Computed values

At the PBEsol+U+V (U and V by linear response) level, lanthanum manganese vanadium oxide (LaMn3V4O12) [Im-3] (element: Mn) shows an Eg (PBEsol+U+V) of 1.60 eV.

At the PBEsol+U+V (U and V by linear response) level, VAsO4 [Pnma] (element: V) shows an Eg (PBEsol+U+V) of 3.83 eV.

At the PBEsol+U+V (U and V by linear response) level, MgOs2O6 [P321] (element: Os) shows an Eg (PBEsol+U+V) of 1.07 eV.